Simulation summary

CO adsorbed on GaN(0001) with 3/4 ML Cl (three Cl per four top Ga atoms), coverage 0.95 per nm², intact by r2SCAN+rVV10 (remark: distant slab atoms move, so it may depend on the cell's size; the slab has an unscreened polarization field) -> shortest bond from adsorbate C to surface Ga 2.17 Å, largest-magnitude change in C-O bond length on adsorption (signed) -0.003 Å